Calculated properties

Task: estimate the r2SCAN+rVV10 result for the TiC(100)-supported Mn_6 cluster (bare support) (lowest form found, unreacted with the surface) (remark: this method missed its lab check).
Answer: binding energy per atom against isolated adatoms (positive if bound) 0.93 eV, energy to detach one atom as an isolated adatom 1.05 eV, binding energy per atom against free atoms (positive if bound) 2.91 eV, energy to split into adsorbed clusters of 4 and 2 atoms 1.40 eV and energy to split into adsorbed clusters of 3 and 3 atoms 1.58 eV

Task: estimate the rev-vdW-DF2 result for Re_3 on clean Ge(100)-p(2×2) with buckled dimers (lowest form found, including any reaction with the surface) (remark: the same calculation in r2SCAN+rVV10 missed its lab check; an atom lies within the surface; may include a change of the surface itself; the lowest form lies wholly beneath the top layer; it reacts with the surface, and a lower structure may well be missing).
Answer: binding energy per atom against isolated adatoms (positive if bound) 0.31 eV

Task: estimate the r2SCAN+rVV10 result for Co_5/TiO2(110) (rutile, clean surface) (lowest form found, unreacted with the surface) (remark: this method missed its lab check; an atom lies within the surface; includes the cost of raising sunken adatoms to the surface; depends on the slab's thickness).
Answer: binding energy per atom against isolated adatoms (positive if bound) -0.03 eV and energy to detach one atom as an isolated adatom 0.35 eV

Task: estimate the r2SCAN+rVV10 result for a 3-atom Mn cluster on monolayer 1T-PtSe2 (lowest form found, unreacted with the surface) (remark: this method missed its lab check; rests on an intact structure that is metastable against reacting with the surface; a lower structure may have been missed; the flat form may be barely stable, or a saddle; the flat form isn't level).
Answer: binding energy per atom against isolated adatoms (positive if bound) 0.04 eV, energy to detach one atom as an isolated adatom -0.82 eV and binding energy per atom against free atoms (positive if bound) 1.74 eV